{"compound": "(2×1)-reconstructed Si(100) surface with each dimer atom capped by one H", "system": "Ga atom (bonded to H and 3 Cl) of intact adsorbed GaCl3, θ = 0.85 nm⁻²", "method": "r2SCAN+rVV10", "remark": "at best metastable, as a reacted form is lower", "d(Ga–H) [Å]": 1.81, "shortest Ga–Cl bond [Å]": 2.12, "longest Ga–Cl bond [Å]": 2.14, "Δz above the uppermost heavy atom of the adsorbate-free surface [Å]": 2.6}
{"compound": "amorphous InGaZnO4 with 6.9 OH per nm²", "system": "surface Ga atom (bonded to H and 3 O; 1.0 Å below the adsorbate-free surface's top heavy atom) beside reacted SiH(NMe2)3 (split into C6H18N3Si (on O) and H (on Ga)), coverage 0.86 per nm²", "method": "r2SCAN+rVV10", "remark": "one small patch, and a learned potential made the glass; the surface is metastable, as it has a lower form; other products may be lower", "d(Ga–H) [Å]": 1.55, "shortest Ga–O bond [Å]": 1.84, "longest Ga–O bond [Å]": 1.93}